Computed values

Q: What does HSE06 hybrid DFT give for Ca2SnSe2S2 in Pbam?
A: The highest zone-centre vibration of the computed cell is 305.7 cm⁻¹ and the energy of mixing from Ca2SnS4 and Ca2SnSe4 in the Pbam structure is -25.70 meV/atom.

Task: estimate the PET-OMat-S (machine-learned potential) result for PdAuZn$_{10}$ in C2/m.
Answer: volume 15.0 Å³ per atom

Q: What does HISS give for IrSi$_2$ in Fm-3m?
A: The volume is 14.9 Å³ per atom.

Q: What does PET-MAD-S 1.6 (machine-learned potential) give for Al2GaB6 in R-3m?
A: The bulk modulus is 183 GPa.

Task: estimate the DFT (PBEsol) result for SrRuZn in P-6m2.
Answer: lowest optical phonon at the zone centre (negative if imaginary) 113.7 cm⁻¹, resistivity from phonons at 300 K (in the basal plane) 25.26 μΩ cm, resistivity from phonons at 300 K (along c) 20.16 μΩ cm, electron-phonon coupling constant λ 0.339 and electrons' mean free path at 300 K 6.156 nm

Q: What does HSE12 give for Ca2Pt5AuAl4 in Cmmm (+1.5% uniaxial strain along [001], other dimensions held) (remark: doubtful)?
A: The density of states within about 0.4 eV of the Fermi level is 0.241 states/eV per atom and the energy relative to the unstrained cell is 3.581 meV/atom.

Q: What does HSE03 give for NbZr$_3$CN$_3$ in Pmm2?
A: The volume is 11.7 Å³ per atom.

Q: What does r2SCAN meta-GGA give for Ca2AuIn3 in Cm?
A: The density of states within about 0.2 eV of the Fermi level is 0.354 states/eV per atom, the Drude plasma energy (mean over directions) is 4.002 eV and the resistivity times mean free path, ρλ (mean over directions) is 22.46 10⁻¹⁶ Ω m².

Task: estimate the DFT (PBEsol) result for ordered Cd$_{0.5}$Zn$_{0.5}$Ga$_3$ in P4/mmm.
Answer: density of states within about 0.2 eV of the Fermi level 0.364 states/eV per atom

Task: estimate the r2SCAN meta-GGA result for K$_2$CdCl$_2$Br$_2$ in I4/mmm.
Answer: calculated band gap 3.45 eV

Task: estimate the DFT-LDA result for YLiO2 in R-3m.
Answer: formation energy -3.13 eV per atom

Task: estimate the DFT (PBEsol) result for cubic NdNi4In in F-43m.
Answer: volume 14.2 Å³ per atom

Q: What does HSE06 hybrid DFT give for YPd$_2$Al in P6$_3$/mmc (pressure: 9 GPa)?
A: The volume is 17.5 Å³ per atom.

Task: estimate the PBEsol+DMFT result for Ti$_3$Cu in Fm-3m.
Answer: calculated band gap 0.00 eV

Q: What does HSE06 hybrid DFT give for Sc$_2$SbBi in P6$_3$/mmc (pressure: 4 GPa)?
A: The density of states within about 0.2 eV of the Fermi level is 0.147 states/eV per atom.

Task: estimate the HSE06 hybrid DFT result for MnRu$_4$Ga$_3$ in R-3m (remark: not the ground state).
Answer: formation energy -0.38 eV per atom

Q: What does r2SCAN meta-GGA give for dimagnesium silicate in Cmc2$_1$ (pressure: 20 GPa)?
A: The static dielectric constant is 11.1.
In experiments on Mg2SiO4 (forsterite, Pnma) at ambient pressure, the static permittivity is 6.22 (298 K, at 1 MHz).

Task: estimate the DFT (PBEsol) result for Sn5SSe3Te in R3m (+1.5% uniaxial strain along [0001], other dimensions held).
Answer: energy relative to the unstrained cell 1.344 meV/atom and uniaxial stress, positive in tension 1.107 GPa

Q: What does HSE06 hybrid DFT give for Ti$_4$Si$_2$CN in P-3m1 (remark: without LO-TO splitting)?
A: The highest zone-center phonon is 673 cm⁻¹.

Q: What does PET-MAD-S 1.6 (machine-learned potential) give for TaVMoRu in P4mm ((100)-plane biaxial strain: +1%)?
A: The volume is 15.3 Å³ per atom.

Q: What does r2SCAN+rVV10 give for AgCuAl2Te4 in I-42m?
A: The electron effective mass is 0.15 electron masses.

Task: estimate the AM05 result for K$_3$NaTe$_4$O$_{10}$ in Pm.
Answer: hole mass (harmonic mean over directions) 2.633 m_e

Q: What does SCAN+rVV10 give for MoW3 in Immm (+2% biaxial strain in the (010) plane)?
A: The volume is 15.9 Å³ per atom.

Task: estimate the DD-PBE0 result for Ca$_3$ZnO$_4$ in I4/mmm.
Answer: calculated smallest direct gap 5.324 eV